At the r²SCAN + harmonic transition-state theory level, migration of the H interstitial in Ti₂AlN (#194) (tunneling neglected, along the fastest diffusion direction, which lies in the (001) plane) (remark: not checked against measurements) shows a log10 of the diffusivity in m²/s (100 °C) of -12.2, a log10 of the diffusivity in m²/s (400 °C) of -9.6, a log10 of the diffusivity in m²/s (800 °C) of -8.4, an activation energy of diffusion (Arrhenius slope at 400 °C) of 0.43 eV and a log10 of the diffusion prefactor D0 in m²/s (400 °C) of -6.4.
According to rev-vdW-DF2, Co(CO)₃ adsorbed on the Co/Si-terminated CoSi₂(110) surface has a shortest bond from adsorbate Co to surface Si of 2.29 Å, a shortest bond from adsorbate Co to surface Co of 2.50 Å, a shortest bond from adsorbate C to surface Co of 1.98 Å, a longest Co-C bond length within the adsorbate of 1.89 Å and a longest C-O bond length within the adsorbate of 1.17 Å.
At the one-shot HSE06 on r²SCAN+rVV10 orbitals and geometries level, a free-standing (001) film of 12 cation layers cut from polar orthorhombic (Pca21) ZrO2 (polar axis c, bare, faces named by its polarization as cut) (remark: not checked against measurements) shows an energy of the crystal that it was cut from relative to the bulk monoclinic (P21/c) phase of 62.4 meV per cation.
At the r²SCAN level, the Σ11 (554)/(-1-18)[1-10] asymmetric tilt grain boundary in bcc Ta (remark: not checked against measurements) shows a work of cleaving the perfect crystal on the boundary's planes of 5.79 J/m².
According to r²SCAN+rVV10, H₂O adsorbed on Pt(111)-(2×2)-O with 0.25 ML O in fcc hollows (adsorbed without dissociation, 0.94/nm²) has a net Bader charge on the adsorbate of 0.11 e and a work function change on adsorption of -0.54 eV.
According to HSE, Zr5Sb3P (P63/mcm) (r2SCAN structure) has a product ρλ of resistivity and mean free path (constant mean free path, along a) of 23.8 ×10⁻¹⁶ Ω m², a product ρλ of resistivity and mean free path (constant mean free path, along c) of 16.0 ×10⁻¹⁶ Ω m² and a product ρλ of resistivity and mean free path (constant mean free path, from the conductivity's mean over directions) of 20.5 ×10⁻¹⁶ Ω m².
According to HSE06 on r²SCAN geometries, an O atom (bonded to 3 Ga at 1.83 to 1.99 Å) in indium gallium oxide (amorphous, 1 In per 5 Ga) (non-defective cell, melt-quench realization 2) (remark: such values missed their lab check; a learned potential made the glass) has a quadrupole coupling C_Q of ¹⁷O of 4.67 MHz.
According to r²SCAN-D4//PBE0-D3(BJ), the gas-phase reaction ZnH(NEtMe) → ZnH2 + MeN=CHMe (remark: not checked against measurements) has an activation enthalpy at 298 K (one step) of 148.9 kJ/mol.
According to r²SCAN+rVV10, an O atom (in C2H4O2; bonded to C, and to Si of the surface) of reacted acetic acid (inserted into a surface Si-Si bond) on Si(100)(2×1) with 0.5 ML NH₂ and 0.5 ML H paired on each dimer, with NH₂ confined to one side of the row (surface coverage 0.85 nm⁻²) (remark: other products may be lower) has a bond length O-C of 1.42 Å, a bond length O-Si (to the surface) of 1.66 Å and a height above the adsorbate-free surface's top heavy atom of -0.6 Å.
At the RPBE level, As substitutional for Si at the C11b WSi₂ (211) twin boundary (one impurity atom per 0.85 nm²) (remark: not checked against measurements) shows a Rice-Wang change in the work of separation per solute atom (negative if embrittling) (solute at its most stable site on either fracture surface) of -1.25 eV.
At the ωB97M-V//r²SCAN+rVV10 level, BuPO3H2 adsorbed on amorphous SiO2 with 4.1 Si-CH3 per nm² (adsorbed without dissociation, 0.69/nm²) (remark: not checked against measurements; one small patch, and a learned potential made the glass) shows an adsorption energy (negative if bound) of -1.00 eV.
At the rev-vdW-DF2 level, *CH₂CHCH₂ → *CH₂CHCH + *H on the Co/Si-terminated CoSi(100) facet (remark: this method missed its lab check; the barrier may be too low, as DFT didn't follow the whole path) shows an activation barrier from the adsorbed reactant of 1.27 eV.
At the ωB97X-D3(BJ) level, gaseous SiH2I2 (name: diiodosilane) shows a Si-H distance (center to ligand) of 1.473 Å, a Si-I distance (center to ligand) of 2.410 Å, a H-Si-H angle of 112 degrees, a H-Si-I angle of 109 degrees and a I-Si-I angle of 111 degrees.
According to r²SCAN+rVV10, monoclinic P21/c ZrO₂ doped with 6.25% Ti on the cation sites (film constrained in plane to the (111) net of the polar phase, biaxially strained by 0%, own lowest-energy orientation, alloy modeled by one Zr₃₀Ti₂O₆₄ SQS) (remark: the monoclinic phase is strongly distorted) has an effective coordination number of Ti of 5.2, a mean bond length of Ti of 1.960 Å, an effective coordination number of Zr of 6.2, a mean bond length of Zr of 2.127 Å, an effective coordination number of O of 3.1 and a mean bond length of O of 2.117 Å.
According to r²SCAN-D4//ωB97X-D3(BJ), the gas-phase dissociative ionization e⁻ + Al(NEt2)2 → Al(NEt2)⁺ + NEt2 + 2 e⁻ (remark: not checked against measurements) has a thermochemical threshold energy at 0 K of 9.36 eV.
According to ωB97M-V//ωB97X-D3(BJ), gaseous Mn(iPr-amd) (name: (N,N'-diisopropylacetamidinato)manganese) (remark: not checked against measurements) has a vertical ionization energy of 5.95 eV, an adiabatic ionization energy of 5.72 eV, a vertical electron affinity of 0.32 eV, an adiabatic electron affinity of 0.48 eV and an anion vertical detachment energy of 0.55 eV.
At the BEEF-vdW on rescaled rev-vdW-DF2 geometries level, one Ir atom filling a single Si vacancy in the uppermost plane of the Ni/Si-terminated NiSi (111) facet (lattice parameters b < a < c, Ir moves off the lattice site on relaxation) (remark: the same calculation in rev-vdW-DF2 missed its lab check on pure metals; a host atom moved far off its site) shows a substitution energy (Ir taken from solid Ir, Si returned to solid Si) of 0.80 eV and a segregation energy (from the like site 4.9 Å deep, negative if this site is favored) of -1.05 eV.
According to r²SCAN with spin–orbit coupling + a Boltzmann size-effect model, Al₆Re (#63) (Fuchs–Sondheimer p = 0, no grain-boundary scattering, averaged over orientations) (remark: not checked against measurements; its bulk resistivity comes from a calculation that missed its lab check) has a square-wire resistivity at 295 K (5 nm wide) of 124 μΩ cm, a square-wire resistivity at 295 K (10 nm wide) of 89.5 μΩ cm, a square-wire resistivity at 295 K (20 nm wide) of 72.4 μΩ cm and a square-wire resistivity at 295 K (50 nm wide) of 62.7 μΩ cm.
According to B2GP-PLYP-D3(BJ)//ωB97X-D3(BJ), the gas-phase dissociative electron attachment e⁻ + SnCl(NH2)2 → Sn(NH2)2 + Cl⁻ (remark: not checked against measurements) has a thermochemical threshold energy at 0 K of -1.53 eV.
At the r²SCAN+rVV10 level, MoCl₅ adsorbed on OH-terminated amorphous HfO₂ (6.7 OH nm⁻²) (adsorbed without dissociation, 0.84/nm²) (remark: not checked against measurements; one small patch, and a learned potential made the glass; a bond of the surface opens) shows an adsorption energy (negative if bound) of -2.87 eV.
At the ωB97M-V/C-PCM//B3LYP-D4 level, Si–O bond rupture by aqueous OH⁻ attack on borosilicate glass modeled as the SiF₃–OB(OH)₃⁻ cluster (3 additional explicit water molecules, 1 M etchant, associative mechanism) (remark: this method missed its lab check; continuum solvation is poor at so high a charge) shows a Gibbs energy of the reactant complex relative to the separated reactants (25 °C) of 35.9 kJ/mol, a Gibbs energy of the first transition state relative to the separated reactants (Si-O forms and H transfer, 25 °C) of 43.6 kJ/mol, a Gibbs energy of the first intermediate relative to the separated reactants (adduct, 25 °C) of -44.7 kJ/mol, a Gibbs energy of the second transition state relative to the separated reactants (Si-O forms, 25 °C) of -2.5 kJ/mol, a Gibbs energy of the second intermediate relative to the separated reactants (adduct, 25 °C) of -10.1 kJ/mol and a Gibbs energy of the third transition state relative to the separated reactants (2 H transfers, 25 °C) of 16.9 kJ/mol.
According to ωB97X-D3(BJ), gaseous ZnMe(NiPr2) (name: (diisopropylamido)(methyl)zinc) has a Zn-C distance (center to ligand) of 1.933 Å, a Zn-N distance of 1.827 Å and a C-Zn-N angle of 180 degrees.
According to r²SCAN-D4/SMD//B3LYP-D4, the aqueous cleavage of the Ge-Ge bond of Ge(GeH3)(OH)2-GeH3 (a cluster model of germanium) by water (helped by F⁻) (3 additional explicit water molecules, 1 M etchant, associative pathway, not the lowest path found) (remark: this method missed its lab check; ωB97M-V's barriers for Ge and SiGe are far above those from measured etch rates) has a Gibbs energy barrier at 25 °C (largest rise from the reactants or any minimum reached first) of 105.1 kJ/mol.
At the ωB97M-V/C-PCM//B3LYP-D4 level, the aqueous cleavage of the Ge-H bond of GeH(SiH3)(OH)-H (a cluster model of SiGe) by water (3 further explicit waters, in pure water, direct path with no adduct) (remark: this method missed its lab check) shows a Gibbs energy of the reactant complex relative to the separated reactants (25 °C) of 16.8 kJ/mol, a Gibbs energy of the transition state relative to the separated reactants (Ge-O forms, Ge-H breaks and 3 H transfers, 25 °C) of 170.7 kJ/mol and a Gibbs energy of the product complex relative to the separated reactants (25 °C) of -5.4 kJ/mol.